Calculated properties

When Y2Ir4GaGe3 (P-4m2) is calculated with r2SCAN, the cell length a is 4.162 Å and the unit-cell parameter c is 10.22 Å.